Calculated properties

monoclinic Fe5W3B8 (space group C2) by MACE-MPA-0 (machine-learned potential) => E_form -0.3 eV atom⁻¹
TaMoS2Se2 (space group Pmc21) by HSE06+D3(BJ) => density of states within about 0.4 eV of the Fermi energy 0.320 states/eV per atom
hexagonal ordered Hf2In0.5Ga0.5N (space group P-6m2) by PBEsol => density of states within about 0.4 eV of the Fermi energy 0.328 states/eV per atom
EuVO4, (001)-oriented slab, roughly 11 angstroms thick by HSEsol => calculated bandgap 2.7 eV